HfNbMo6 in P4/mmm, #123 / PET-OMat-S (machine-learned potential) / formation energy: -0.05 eV per atom
CaCd2ZnSe4 in R3m, #160 / DFT-LDA / formation energy: -0.82 eV per atom
GaAlBAs3 in C2221 / DFT-LDA / formation energy: -0.19 eV per atom
PdPt2In3 in P-3m1, #164 / RPA@r2SCAN / formation energy: -0.54 eV per atom
Ba3BrCl5 in Amm2, #38 / hybrid DFT (HSE06) (remark: doubtful: it includes the strain energy of another functional's geometry) / formation energy: -2.68 eV per atom
NbBSe in R-3m / optB88-vdW (remark: doubtful: it includes the strain energy of another functional's geometry) / formation energy: -0.83 eV per atom
Tl3In2P3S3 in Pmm2, #25 / rSCAN (remark: doubtful: it includes the strain energy of another functional's geometry) / formation energy: -0.18 eV per atom
Ca2NF in I41/amd, #141 / DFT (r2SCAN) / formation energy: -2.27 eV per atom
ordered Rb0.5Na0.5Br in P4/nmm, #129 / PET-MAD-S 1.6 (machine-learned potential) / formation energy: -1.93 eV per atom
RuPdNi2Si2 in P4mm, #99 / hybrid DFT (HSE06) / formation energy: -0.64 eV per atom
TiSi3C4 in Cm, #8 / r2SCAN+D3(BJ)-ATM / formation energy: -0.26 eV per atom
Cs2NaLi3F6 in C2 / DFT-LDA (remark: doubtful: it includes the strain energy of another functional's geometry) / formation energy: -2.98 eV per atom